compound & space group & case & theory & result \\
\hline
tetragonal Ta3W & No. 123 & hafnium incorporated on the tungsten sublattice, site fraction 1/8 & GGA-PBEsol & density of states N(E) averaged over approximately E_F ± 0.4 eV 1.098 states/eV per atom \\
cubic PtBiSe & No. 198 & - & r²SCAN & density of states N(E) averaged over approximately E_F ± 0.4 eV 0.413 states/eV per atom \\
La4PSe2S & I4/mmm & - & HSE & density of states N(E) averaged over approximately E_F ± 0.4 eV 0.382 states/eV per atom; Hill-averaged shear modulus G_H 43.88 GPa; isotropic Young's modulus in the Voigt–Reuss–Hill (VRH) scheme 110.9 GPa; C11 192.4 GPa; C12 23.80 GPa; C13 21.76 GPa \\
MnRhSi & Pnma & Au substituting for Rh, 1 in 8 & HSE & density of states N(E) averaged over approximately E_F ± 0.4 eV 0.271 states/eV per atom; spin polarization ratio near the Fermi energy -4.76 %; total spin magnetic moment of the cell 32.74 Bohr magnetons; largest local magnetic moment (spin contribution) 4.237 Bohr magnetons \\